Ga₃HgIr₄ (space group P4/mmm), lattice parameters set to Ir₄ZnGa₃ values
functional: HSE06
theoretical band gap: 0.00 eV

Na₂SiMoN₄ (space group I-4)
functional: r²SCAN-L
theoretical band gap: 2.31 eV

SnBi2ZrO6 (space group R3), +1.5% shear strain between [0001] and [1-100]
functional: r²SCAN50
theoretical band gap: 5.06 eV

Co₂PuSi₂ (space group Fmmm), +2.25% uniaxial strain parallel to [100]
functional: HSE06
theoretical band gap: 0.00 eV